r²SCAN run on aluminum oxide [R-3c, #167], corundum-type, isotropic in-plane tensile strain in (11-20), zero stress normal to the plane (remark: past the first instability in r2SCAN) finished: through-thickness strain at 10% equibiaxial strain = -5.7 %, through-thickness strain at 12% equibiaxial strain = -7.0 %, through-thickness strain at 14% equibiaxial strain = -8.2 %, through-thickness strain at 16% equibiaxial strain = -9.4 %
scalar-relativistic ωB97M-V run on free pair of neutral magnesium and mercury atoms, lowest-energy state found, with respect to the isolated atoms (remark: not checked against measurements) finished: interaction energy ΔE_int at 1.2 Å = 54.37 eV, interaction energy ΔE_int at 1.3 Å = 36.62 eV, interaction energy ΔE_int at 1.4 Å = 25.01 eV, interaction energy ΔE_int at 1.5 Å = 17.34 eV, interaction energy ΔE_int at 1.6 Å = 12.17 eV, interaction energy ΔE_int at 1.8 Å = 6.132 eV
PBE0-D3(BJ)//ωB97X-D3(BJ) run on reactant complex of the gas-phase protolysis Pt(acac)2 + HCl → Pt(acac)Cl + Hacac, singlet; Hacac: acetylacetone (enol), acac: acetylacetonate (remark: not checked against measurements) finished: H(298 K) − ΣH(free reactants, 298 K) = -31.0 kJ/mol
ωB97M-V/SMD//B3LYP-D4 with no outer waters run on aqueous [Cu(OH)2]⁻ ion, linear coordination, spin singlet finished: Cu–hydroxido Wiberg BO = 0.29